DFT results

Crystal	Space group	System	Method	Remark	Result	measured
CsCdIBr2	P4/mmm	-	PET-OMAD-S (machine-learned potential)	without LO-TO splitting	maximum zone-center phonon frequency (no LO-TO splitting) 148 cm⁻¹	-
ScYAl2O6	P4/mmm	-	GGA-PBEsol	-	hole eff. mass (directional harmonic avg.) 0.690 m₀	-
FeAu7	Im-3m	-	revPBE	-	net spin moment 0.4 μB per atom	-
Pb2SnTiO6	P4mm	-	r²SCAN+rVV10	-	enthalpy of formation -2.1 eV per atom	-
AlBNSb	P-6m2	-	rVV10	-	enthalpy of formation 0.3 eV per atom	-
Sc2Ge2Te5	P-3m1	biaxially strained by -3% in the (0001) plane	rVV10	-	hole eff. mass (directional harmonic avg.) 0.375 m₀; ΔE vs. the undeformed cell 14.23 meV per atom; average in-plane stress (σxx + σyy)/2 (tensile > 0) -2.659 GPa	-
CaCu5	P6/mmm	-	PET-OMat-S (machine-learned potential)	-	mean atomic volume 15 Å3/atom	-
wurtzite AlSb	-	under +4.5% shear between [1-100] and [0001]	B3LYP	-	calculated lowest direct bandgap 2.132 eV	unstrained AlSb (zincblende, F-43m): smallest direct gap 2.22 eV (298 K, electroreflectance)
laffittite (AgHgAsS3)	-	-	r²SCAN	-	hole eff. mass (directional harmonic avg.) 1.002 m₀	-
GeSiO4	P21/c	biaxially strained by -2.4% in the (010) plane	GGA-PBE	-	electron band mass 0.37 m₀	-
Cd8S4Se3Te	Pm	+1% uniaxial strain along [001]	GGA-PBE	-	a-axis length 7.451 angstrom; lattice parameter b 4.317 angstrom; c-axis lattice parameter 14.50 angstrom; mass density 5.040 g cm⁻³; mean nearest-neighbor separation 2.615 angstrom; shortest Cd–X distance (X in the first shell) 2.558 angstrom	-
WReS3Se	Cm	-	r²SCAN+rVV10	-	N(E) within ~0.4 eV of EF 0.380 states/eV per atom	-
ThCo2H2	P6/mmm	-	r²SCAN	-	mean atomic volume 11 Å3/atom	-
WSeTe	-	two-dimensional crystal, strained -0.5% along both in-plane axes	HSE	-	calculated band gap Eg 1.9 eV	-
Sr2HfSnO6	I4/m	-	GGA-PBE	-	enthalpy of formation -2.8 eV per atom	-
InGaN2	I-42d	-	GGA-PBE	-	mean atomic volume 14 Å3/atom	-
In3AlAs4	Cm	-1.5% (001) biaxial strain, out-of-plane dimension fixed	HSE06@PBE	-	calculated band gap Eg 1.0 eV	-
Ga8TeSe7	P3m1	+1.5% [11-20] uniaxial strain	HSE06@PBE	-	calculated band gap Eg 1.1 eV	-
LuInGa2O6	P-3m1	using the ScInGa2O6 cell parameters	r²SCAN	doubtful	hole eff. mass (directional harmonic avg.) 1.717 m₀	-
Hf3S4Se2	P-3m1	+1.5% (0001) biaxial strain, out-of-plane dimension fixed	PBE+D3(BJ)	-	calculated lowest direct bandgap 1.368 eV	-
FeO2	Fd-3m	-	GGA-PBE	-	enthalpy of formation -1.1 eV per atom	-
W5Mo2	Fmmm	biaxially strained by +3% in the (001) plane	GGA-PBE	-	longest Mo–X distance (X = first-shell neighbor) 2.834 angstrom; out-of-plane strain normal to (001) -2.481 %	-
ZnSnO3	R32	-	PBE+D3	doubtful: it includes the strain energy of another functional's geometry	enthalpy of formation -1.7 eV per atom	-
WHfO4	Cmmm	-	GGA-PBE	-	mass density 9.690 g cm⁻³; mean nearest-neighbor separation 2.045 angstrom; a-axis length 6.820 angstrom; lattice parameter b 6.997 angstrom; c-axis lattice parameter 3.062 angstrom; ⟨d⟩ from the Hf site to its 6 NNs 2.080 angstrom	-
NbMoS3	P21/m	-	PET-MAD-S 1.6 (machine-learned potential)	-	enthalpy of formation -1.1 eV per atom	-
W2MoN3	P3m1	-	PET-MAD-S 1.6 (machine-learned potential)	-	mean atomic volume 12 Å3/atom	-
Al3BiAs2O12	C2	-	PBE0@PBE	-	calculated band gap Eg 4.2 eV	-
Ge2ZrTiO8	P2	-0.75% biaxial strain in the (001) plane	r²SCAN	-	electron band mass 1.69 m₀	-
VNbC2	R-3m	-	r²SCAN	-	N(E) within ~0.2 eV of EF 0.492 states/eV per atom	-
Sr2SnTiO6	Fm-3m	under 15 GPa	GGA-PBE	doubtful	electron band mass 3.06 m₀	-
Ba2CeMoO6	P4/mmm	-	LAK	-	calculated band gap Eg 0.0 eV	-
TaNbW2Se8	P-6m2	-	rev-vdW-DF2	-	N(E) within ~0.4 eV of EF 0.382 states/eV per atom	-